First-principles data

Compound & Space group & System & Method & Remark & Result \\
\hline
rock salt Zn0.67Mg0.33O with S on 4.17% of the anion sites & - & stress-free, one quasi-random Zn32Mg16O46S2 cell & HSE06 on r²SCAN+rVV10 geometries & the same calculation in r2SCAN+rVV10 missed its lab check & energy relative to the wurtzite phase 161.4 meV per formula unit \\
surface dissociation step Al(C2H5)F2* + * → Al(C2H5)F* + F* on Al/Ru-terminated RuAl(110) & - & - & rev-vdW-DF2 & this method missed its lab check; the top lies below the separated reactants or products & forward activation barrier from the adsorbed reactant 0.50 eV; transition-state energy relative to the gas-phase reactant -1.34 eV \\
rutile TiO2 & - & complex of a Mg-for-Ti substitution and a vacancy on the O sublattice, charge -1, spin 1/2, about C1 symmetry, nucleus: O with 2 Ti at 1.83 to 1.97 Å and 1 Mg at 1.97 Å, 1.97 Å from the atom with the most spin & r²SCAN on HSE06 geometries & the sign means little, as η is near 1 & ¹⁷O nuclear quadrupole coupling e²Qq/h -1.97 MHz \\
indium gallium oxide (amorphous, 2 In per 1 Ga) & - & O atom (neighbours Ga at 1.89 Å (which has 4 O), Ga at 1.94 Å (4 O), In at 2.39 Å (6 O); 3.24 Å from the defect) at an O vacancy (charge 0; the missing O was bonded to 1 In and 2 Ga; nearest metals In at 1.7 Å, Ga at 1.8 Å, Ga at 2.5 Å, Ga at 3.3 Å and In at 3.4 Å) & LAK with a full core hole on r²SCAN geometries & such values missed their lab check; a learned potential made the glass; includes a lasting rearrangement of the glass & O K-edge absorption onset shift relative to the same atom without the defect 0.41 eV; change in oxygen K-edge X-ray absorption centroid energy from that of the same atom without the defect -0.31 eV \\
hydroxylated wurtzite ZnO(0001), with 5.6 bridging OH per nm² & - & ordered monolayer of the aminosilane C12H29NSi (O-H* + R-SiMe2(NMe2) → O-SiMe2R* + HNMe2, R = octyl) & r²SCAN+rVV10 on rev-vdW-DF2 geometries & not checked against measurements; the polar slab has an unscreened field; a small difference, which magnifies errors & differential reaction energy per molecule from 2.22 to 2.77 molecules/nm² (negative = favorable) -1.4 eV \\
a free-standing (0001) film of 7 cation layers cut from wurtzite (P63mc) GaN & - & 2×2 cell, with 3 × (OH⁻ added on the positive face and H⁺ added on the negative face), doped with 1 Y for Ga per 35 Å² cell, dopants in the outermost cation layer at the polarization's negative face & LDA on r²SCAN+rVV10 geometries & the same calculation in r2SCAN+rVV10 missed its lab check & dopant segregation energy E_seg referenced to the film's middle layers (negative when segregation is favoured) -0.046 eV per Y \\
suspended 6-cation-layer-thick TiO2 membrane cut parallel to the (101) plane of anatase (I41/amd) & - & 2×1 cell, bare, doped with 1 Ce for Ti per 39 Å² cell, dopants in the second cation layer & one-shot HSE06 on r²SCAN+rVV10 orbitals and geometries & not checked against measurements; one-shot gaps come out too wide in this compound; the k-mesh can miss a band edge & dopant-side electron affinity 3.79 eV; electron affinity Eea of the film face away from the dopants 3.80 eV; theoretical band gap (counting any surface states) 4.6 eV \\
RuSi & Pm-3m, cubic & in hydrostatic tension & r²SCAN & - & bond distance r_Ru–Si (bond with the largest elongation, mean linear strain 0%) 2.523 Å; bond distance r_Ru–Si (bond with the largest elongation, mean linear strain 0.8%) 2.543 Å; bond distance r_Ru–Si (bond with the largest elongation, mean linear strain 2%) 2.573 Å; bond distance r_Ru–Si (bond with the largest elongation, mean linear strain 4%) 2.624 Å \\
amorphous Ga-Zn oxide (Ga:Zn = 5:1) & - & Ga atom (bonded to 4 O; 3.15 Å from the defect) at an O vacancy holding one H (charge +1; as H on metal; the missing O was bonded to 3 Ga; nearest metals Ga at 1.6 Å, Ga at 1.9 Å, Ga at 2.3 Å, Ga at 3.2 Å and Ga at 3.6 Å) & r²SCAN & not checked against measurements; a learned potential made the glass; includes a lasting rearrangement of the glass; without the cell's charged background, about 0.2 eV higher per unit of positive charge; with the core hole its sign may differ & Ga 1s binding energy shift in the initial-state approximation, relative to the Ga mean in the pristine film 0.15 eV; Ga 1s BE shift (initial state only, same atom, defective minus pristine) 0.14 eV \\
one Xe atom on free-standing graphene with a six-atom hole (one ring) whose 6 rim atoms each carry one H & - & at the transition state for passing through & r²SCAN+rVV10 & - & guest-induced pore widening (mean lateral shift of the nearest atoms away from the guest) 0.22 Å \\
the gas-phase ion-pair formation e⁻ + ZrCl4(C2H4) → ZrCl3(C2H4)⁺ + Cl⁻ + e⁻ & - & - & CCSD(T)//ωB97X-D3(BJ) & not checked against measurements & 0 K thermochemical threshold energy 7.68 eV \\
hydroxylated α-Al2O3(0001), with 5.1 terminal OH and 5.1 bridging OH per nm² & - & C atom (in C9H17N2Zr; bonded to H, 2 C and Zr; one of 5 alike) of the adsorbed product of the step O-H* + ZrCp(NMe2)3 → O-Zr(C5H5)(NMe2)2* + HNMe2, coverage 0.73 per nm² & HSE06 ΔSCF on r²SCAN+rVV10 geometries & its lab check passed, but had no case like this; the product may have lower forms & binding energy Eb of the carbon 1s level with respect to the vacuum level of the surface without adsorbates (calibrated to one measured line) 290.75 eV \\
single oxygen vacancy co-decorated with H and F near the amorphous SiO2/amorphous InGaZnO4 heterointerface & - & 3.3 Å into the amorphous InGaZnO4 from interface 1 & r²SCAN & one site in one model; shallow levels aren't counted & stable charge state across the a-InGaZnO4 band gap 2 e \\
non-crystalline In–Ga–Zn oxide with [In]:[Ga]:[Zn] = 5:1:3 & - & O atom (bonded to 2 In and 1 Zn at 2.02 to 2.05 Å), defect-free, quenched sample 5 & r²SCAN with semicore states & such values missed their lab check; a learned potential made the glass; the sign means little, as η is near 1 & oxygen-17 quadrupolar coupling C_Q 4.12 MHz \\
indium zinc oxide (amorphous, 5 In per 1 Zn) & - & O atom (bonded to 3 In; 3.75 Å from the defect) at interstitial H (charge -1; as a hydroxyl; nearest metals Zn at 2.2 Å, In at 2.4 Å, In at 2.5 Å, In at 2.7 Å and In at 3.1 Å) & HSE06 on r²SCAN geometries & such values missed their lab check; a learned potential made the glass; the structure isn't a minimum in HSE06; it may ionize in a larger cell; metals trap two of the electrons, and in HSE06 such forms are almost never as stable as charge +1; includes a lasting rearrangement of the glass & oxygen-17 quadrupolar coupling C_Q 5.98 MHz \\
wurtzite AlN & - & complex of an Y-for-Al substitution and the N self-interstitial, charge 0, Cs symmetry, atom: the defect's N, with 1 N, 2 Al and 1 Y as neighbours & r²SCAN & - & on-site IFC along the stiffest principal axis (rest of the lattice fixed) 54.4 eV/Å²; middle eigenvalue of the on-site force-constant matrix with all other atoms held fixed 17.3 eV/Å²; on-site force constant along the softest direction (all other atoms fixed) 8.61 eV/Å² \\